MnZn3Te4 (P-42m), Ga on the Zn site (GaZn) (site 2 of 2), 1 in 12
functional: mBEEF
remark: doubtful: the moment doesn't fit the electron count, so bands are partly filled on this k-mesh
total magnetic moment per cell: 0.780 μ_B
maximum site-projected spin moment: 4.341 μ_B

Fe2TiO5 (ferric titanate) (C2/c), Ni on the Fe site (NiFe), 1 in 8
functional: N12
total magnetic moment per cell: 2.001 μ_B
maximum site-projected spin moment: 3.510 μ_B

InN (indium nitride) (F-43m), Rh on the In site (RhIn), 1 in 16
functional: DFT-PBEsol
remark: doubtful
total magnetic moment per cell: 0.593 μ_B
maximum site-projected spin moment: 0.213 μ_B

rhombohedral lanthanum aluminate (R-3c), Ni on the Al site (NiAl), 25% Ni
functional: DFT (LDA)
total magnetic moment per cell: 1 μ_B
maximum site-projected spin moment: 0.736 μ_B

CdIn2O4 (I41/amd), Si substituting for O, 1 in 16
functional: TPSS
remark: doubtful: the moment doesn't fit the electron count, so bands are partly filled on this k-mesh
total magnetic moment per cell: 0.561 μ_B
maximum site-projected spin moment: 0.119 μ_B

InGaAl4P6 (P3m1), neutral P-site vacancy (VP) (site 6 of 6), 36-atom cell
functional: r2SCAN+D4
remark: doubtful
total magnetic moment per cell: 1 μ_B

Co3NiAl3 (R3m), Ru on the Co site (RuCo) (site 1 of 3), 8.33% Ru
functional: DFT-PBEsol
remark: doubtful
total magnetic moment per cell: 12.89 μ_B

Na2ScCrO4 (P2/m), Sn on the Cr site (SnCr), 1 in 4
functional: r2SCAN+rVV10
total magnetic moment per cell: 8 μ_B
maximum site-projected spin moment: 2.596 μ_B

SrHfO3 (strontium hafnate) (R-3c), Nb on the Hf site (NbHf), 1 in 6
functional: r2SCAN+D3(BJ)
total magnetic moment per cell: 1 μ_B
maximum site-projected spin moment: 0.515 μ_B

Rb2ReCl6 (Fm-3m), neutral Cl-site vacancy (VCl), 36-atom cell
functional: DFT-PBEsol
remark: not the ground state; doubtful: the moment doesn't fit the electron count, so bands are partly filled on this k-mesh
total magnetic moment per cell: 12.87 μ_B
maximum site-projected spin moment: 2.382 μ_B

Ca2SnO4 (calcium orthostannate) (Pbam), Gd on the Ca site (GdCa), 1 in 8
functional: PBEsol+U
remark: doubtful
total magnetic moment per cell: 7.029 μ_B
maximum site-projected spin moment: 6.859 μ_B

SrMnF6 (R-3m), Cl on the F site (ClF), 1 in 24
functional: SOGGA
total magnetic moment per cell: 12 μ_B
maximum site-projected spin moment: 2.701 μ_B

LiMgBN2 (I-4m2), neutral Mg-site vacancy (VMg), 45-atom cell
functional: TASK
total magnetic moment per cell: 2 μ_B
maximum site-projected spin moment: 0.210 μ_B

NaCl-type tin selenide, Co on the Sn site (CoSn), 12.5% Co
functional: DFT (LDA)
total magnetic moment per cell: 2.938 μ_B
maximum site-projected spin moment: 2.024 μ_B

CoGeO3 (C2/c), neutral Ge-on-Co antisite (site 2 of 2), 40-atom cell
functional: DFT-r2SCAN
total magnetic moment per cell: 21 μ_B
maximum site-projected spin moment: 2.645 μ_B

HfPt2S3Se3 (P3m1), Sb on the Se site (SbSe) (site 2 of 3), 1 in 12
functional: DFT-PBEsol
remark: doubtful
total magnetic moment per cell: 0.333 μ_B
maximum site-projected spin moment: 0.148 μ_B

ordered GaTe0.375Se0.375S0.25 (Cm), neutral Ga-site vacancy (VGa) (site 5 of 8), 32-atom cell
functional: HSE06+D3(BJ)
remark: doubtful
total magnetic moment per cell: 0.500 μ_B
maximum site-projected spin moment: 0.188 μ_B

CaCoF5 (C2/c), Sr on the Ca site (SrCa), 1 in 4
functional: LDA+U
remark: not the ground state
total magnetic moment per cell: 16 μ_B
maximum site-projected spin moment: 3.194 μ_B

gamma-GaSe (R3m), W substituting for Se (site 1 of 2), 1 in 14
functional: MGGAC
total magnetic moment per cell: 1.993 μ_B
maximum site-projected spin moment: 1.637 μ_B

Hf2SnS2Se4 (P3m1), P substituting for Se (site 2 of 4), 1 in 16
functional: HSE06+D3(BJ)
remark: doubtful
total magnetic moment per cell: 0.000 μ_B
maximum site-projected spin moment: 0.000 μ_B

ordered Mg0.25Zn0.75S (P3m1), Bi on the S site (BiS) (site 8 of 8), 4.17% Bi
functional: r2SCAN+D4
total magnetic moment per cell: 1 μ_B
maximum site-projected spin moment: 0.230 μ_B

ordered ZnGe0.5Si0.5N2 (I-4), Bi on the Ge site (BiGe), 1 in 4
functional: DFT (LDA)
remark: doubtful: the moment doesn't fit the electron count, so bands are partly filled on this k-mesh
total magnetic moment per cell: 0.777 μ_B
maximum site-projected spin moment: 0.078 μ_B

Li3IrO4 (P-1), Mg on the Li site (MgLi) (site 1 of 2), 1 in 18
functional: DFT-r2SCAN
remark: doubtful
total magnetic moment per cell: 0.370 μ_B
maximum site-projected spin moment: 0.883 μ_B

Zn3V2O8 (zinc orthovanadate) (Cmce), H on the O site (H_O) (4-fold site), 1 in 16
functional: DFT-PBEsol
total magnetic moment per cell: 1 μ_B
maximum site-projected spin moment: 0.399 μ_B